Q: What does r²SCAN give for an In atom (bonded to 6 O at 2.08 to 2.30 Å) in amorphous In-Zn mixed oxide with a molar In-to-Zn ratio of 2:1 (quenched sample no. 3, free of defects) (remark: such values missed their lab check, which had only other elements; a learned potential made the glass)?
A: The ¹¹⁵In nuclear quadrupole coupling constant (C_Q) is -167 MHz and the EFG tensor asymmetry is 0.57.

Q: What does HSE give for F on O's site next to Y on Ge's site in alpha-quartz GeO2 in P3121 (charge -1, spin 1/2, about C1 symmetry, nucleus: Y with 3 O at 2.06 to 2.09 Å and 1 F at 2.16 Å, part of the defect, 3.11 Å from the atom with the most spin) (remark: this charge is never the stable one)?
A: The Voronoi spin population of the atom is 0.043 electrons, the site-projected net spin of s character (PAW sphere) is 0.004 electrons, the N<sub>p</sub>↑ − N<sub>p</sub>↓ in the atom's PAW sphere is 0.015 electrons, the atomic d spin population ρ<sub>d</sub> (PAW sphere) is 0.011 electrons and the f-orbital spin population in the atom's PAW sphere is 0.004 electrons.

Q: What does r2SCAN ΔSCF on HSE06 geometries give for an O atom (bonded to 2 Si at 1.67 to 1.68 Å and 1 Hf at 2.38 Å; 2.6 Å from the defect's centre; 1.5 Å into the amorphous SiO2 from the interface) at interstitial H (charge -1; 1.8 Å into the amorphous SiO2 from the interface) in a stack of amorphous HfO<sub>2</sub> film on amorphous SiO<sub>2</sub> (remark: atoms' shifts narrowly missed their lab check; one small model of the interface)?
A: The O 1s core-level shift (CLS) referenced to the same atom in the defect-free cell is -0.59 eV.

Q: What does r²SCAN give for a vacancy on the Si site near the interface of SiO<sub>2</sub> on the polar faces of 4H-polytype SiC, model 4 (1.3 Å into the 4H-SiC from interface 2, the C face, (000-1), of 4H-SiC against SiO2, at a site bonded to 4 C, Fermi level at the VBM of 4H-SiC, against Si) (remark: one site in one model; the defect moves or rebonds away from this site; includes a wider rearrangement of the stack; not converged with the cell's size; not checked against measurements)?
A: The E<sub>form</sub>(q = +1) is 1.73 eV.

Q: What does DD-PBE0 on HSE06 geometries give for a tantalum substitutional on hafnium paired with a silicon substitutional on hafnium in o-HfO<sub>2</sub> in Pca2<sub>1</sub>, #29 (charge -2, spin 1/2, about C1 symmetry, nucleus: Hf with 7 O at 2.01 to 2.38 Å, 3.36 Å from the atom with the most spin) (remark: hardly checked against measurements for such a metal; the electron may be partly the host's own; the isotropic part lacks core polarization)?
A: The isotropic hyperfine coupling constant of ¹⁷⁷Hf is 7.65 MHz and the ¹⁷⁷Hf anisotropic hyperfine parameter b (A∥ = a + 2b) is 0.23 MHz.

Q: What does GGA-PBEsol give for monolayer AlGaSe<sub>2</sub>Te in the α-In<sub>2</sub>Se<sub>3</sub> structure (bottom to top: Se-Al-Te-Ga-Se) (AbCaB (6-fold/6-fold, centred middle anion) vs. polar phase with 4-fold metal at bottom, variable cell) (remark: not checked against measurements; rough, as the gap is nearly or fully closed; the gap closes away from the polar form, so it's sensitive to the k-mesh; the polar form is unstable)?
A: The total energy referenced to the polar state is -253.66 meV per 5-atom cell.

Q: What does TASK give for H interstitial close to the Si(111)/Si<sub>3</sub>N<sub>4</sub> interface (2.4 Å from interface 1 into the Si, q = +1: bonded to 1 Si, q = -1: bonded to 1 Si) (remark: one site in one model; a metastable level in HSE06; the same calculation in HSE06 missed its lab check)?
A: The 0/-1 CTL with respect to the VBM of Si is 0.78 eV.

Q: What does r²SCAN give for a chromium substitutional on aluminum in AlN (net magnetization 1 μB (q = +2), 2 μB (q = +1))?
A: The ΔQ (+2/+1) is 0.75 amu^½ Å and the largest atomic displacement between the +2 and +1 charge states is 0.07 Å.

Q: What does rev-vdW-DF2 give for AlH(CH3) adsorbed on Al/Ni-terminated NiAl(110) precovered with 1.2 iPr-amd per nm² (1.64 nm² cell, iPr-amd: N,N'-diisopropylacetamidinate) (remark: this method missed its lab check on clean surfaces; the clean surface's cell may differ in width)?
A: The ΔΔE_ads vs. clean surface (positive = weaker binding) is -0.08 eV.

Q: What does r2SCAN+rVV10 give for a 4-atom Bi cluster on a free monolayer of MoS2, with one top S in 16 missing (lowest flat-lying form)?
A: The minimum Bi-Bi interatomic distance in the cluster is 2.94 Å, the nearest-neighbour distance to surface S is 3.48 Å, the Bader net charge on the supported cluster (positive = electron-deficient) is 0.34 e, the net Hirshfeld spin moment of the cluster is 0.1 μ_B and the adhesion energy from a single-point free-cluster reference at the supported geometry (positive if bound) is 0.89 eV.

Task: estimate the PBEsol with a finer k-mesh on r2SCAN+rVV10 geometries result for a slab of Pca2_1 HfO<sub>2</sub>(111) in contact on both sides with the (111) surface of short-circuited nickel electrodes (sharp-interface monodomain model, 6 cation planes, fcc Ni strained to the film's in-plane cell, cubic fluorite reference for P) (remark: the same calculation in HSE06 missed its lab check).
Answer: conduction-band offset from the electrode Fermi level (P away from the interface) 1.77 eV, Schottky barrier for electrons Φ<sub>Bn</sub> (P toward the contact) 1.80 eV, Φ<sub>p</sub> (P pointing away from the interface) 2.58 eV and p-type SBH (polarization into the interface) 2.55 eV

Task: estimate the LAK on r2SCAN geometries result for an O atom (bonded to 1 Ga and 3 Zn; 3.27 Å from the defect) at interstitial H (charge +1; as a hydroxyl; nearest metals Ga at 2.4 Å, Zn at 2.4 Å, Ga at 2.6 Å, Ga at 3.1 Å and Ga at 3.3 Å) in amorphous Ga-Zn mixed oxide with a molar Ga-to-Zn ratio of 2:1 (remark: such values missed their lab check; a learned potential made the glass).
Answer: oxygen-17 quadrupolar coupling C_Q -3.23 MHz